Simulation summary

tetragonal GeSiO4 (No. 109), -2% uniaxial strain along [110] by TASK → calculated band-gap energy 5.13 eV
rhombohedral GaZn3AlSe6 (No. 160) by HSE06+D3(BJ) → calculated smallest valence-to-conduction band gap at the same k-point 0.465 eV, m_h* (harmonic average over directions) 0.288 m₀
MoSSe (P3m1) by rVV10 → lowest zone-centre optic mode frequency (negative when imaginary) 17.42 cm⁻¹
tetragonal Ta2Se (No. 129), +1% biaxial strain in the (001) plane by HSE06+D3(BJ) → electronic density of states near the Fermi level (within about 0.2 eV) 0.407 states/eV per atom, strain-induced change in total energy 4.896 meV atom⁻¹, mean in-plane stress σ_∥ (positive = tensile) 4.338 GPa
orthorhombic iron dinitride (FeN2) (No. 58) by DFT (PBEsol) → V/N 7.4 Å^3/atom
monoclinic Hg3PbTeSe3 (No. 8) by evGW0@r²SCAN → calculated smallest valence-to-conduction band gap at the same k-point 1.516 eV
Rb4SSe (R-3m) by DFT (r2SCAN) (remark: doubtful) → m_h* (harmonic average over directions) 2.945 m₀
orthorhombic Zr3SiSe (No. 63), +2.4% biaxial strain in the (001) plane by DFT (PBEsol) (remark: without LO-TO splitting) → top zone-centre optical mode 348 cm⁻¹
rhombohedral gold tribromide (AuBr3) (No. 166) by DFT (PBEsol) → lowest zone-centre optic mode frequency (negative when imaginary) -50.40 cm⁻¹
orthorhombic GaZn2AgSr (No. 44), on the lattice of SrMgZn2Ga by SOGGA11 → electronic density of states near the Fermi level (within about 0.2 eV) 0.581 states/eV per atom
CaAl2Te2Se2 (Pnc2) by DFT (r2SCAN) → mass density 4.167 g cm⁻³, average nearest-neighbour interatomic distance 2.573 Å, unit cell dimension a 6.441 Å, cell length b 8.045 Å, lattice parameter c 7.802 Å, mean bond length between the Ca site and its 8 nearest neighbours 3.339 Å
K2CaSn2S4 (C2/m), +3.6% biaxial strain in the (100) plane, other dimensions held by DFT (PBEsol) (remark: doubtful) → ⟨ε_∞⟩ 5.486, zero-frequency electronic refractive index (directional average) 2.342
KHg2GaSe4 (I-4) by hybrid DFT (HSE06) → calculated band-gap energy 0.83 eV
argutite (germania) by DFT (r2SCAN) → energy relative to the P21/c phase -73.74 meV atom⁻¹
tetragonal oxygen (O) (No. 136), at 1.5 GPa by HSE06+D3 → magnetic moment per atom 1.00 μB/atom
Ta2FeZn3 (R-3m) by DFT (PBEsol) (remark: not the ground state) → bulk modulus B_0 174 GPa
rhombohedral WVZr2 (No. 166) by v2-sregTM → magnetic moment per atom 0.00 μB/atom
monoclinic Mg4Ca4SeSTe6 (No. 6) by optB86b-vdW → m_h* (harmonic average over directions) 0.400 m₀
monoclinic ReBi2CuO6 (No. 12) by HISS → V/N 13.5 Å^3/atom
orthorhombic ZnCdTe2 (No. 26), +3% shear strain between [100] and [001] by DFT (r2SCAN) → strain-induced change in total energy 1.347 meV atom⁻¹, shearing stress 0.452 GPa
monoclinic Mo2SrBaO8 (No. 6), +0.8% biaxial strain in the (100) plane by PET-OMAD-S (machine-learned potential) → lowest zone-centre optic mode frequency (negative when imaginary) 37.83 cm⁻¹
orthorhombic Al2VTi2 (No. 38) by optB88-vdW (remark: doubtful: it includes the strain energy of another functional's geometry) → heat of formation -0.25 eV per atom
TiNiAl2 (Cmcm) by DFT (r2SCAN) → heat of formation -0.55 eV per atom
In4P3As (P3m1) by DFT (PBEsol) → heat of formation -0.19 eV per atom